Nowotny–Juza lithium zinc arsenide, temperature: 300, grain: 50, mass of: Zn, mass: 9.0 | Boltzmann equation in r2SCAN, with Zn's mass set to 9 | mean lattice thermal conductivity at 300 K by the Boltzmann equation in r2SCAN, with one element's mass changed: 18.14 W/(m K) | lattice thermal conductivity in its best direction at 300 K by the Boltzmann equation in r2SCAN, with one element's mass changed: 18.14 W/(m K) | lattice thermal conductivity in its worst direction at 300 K by the Boltzmann equation in r2SCAN, with one element's mass changed: 18.14 W/(m K) | ratio of the best direction's lattice thermal conductivity to the worst's at 300 K by the Boltzmann equation in r2SCAN, with one element's mass changed: 1.00 | mean lattice thermal conductivity with one isotope of each element at 300 K by the Boltzmann equation in r2SCAN, with one element's mass changed: 18.50 W/(m K) | mean width of the phonons, as a share of their frequency, at 300 K by the Boltzmann equation in r2SCAN, with one element's mass changed: 1.1 %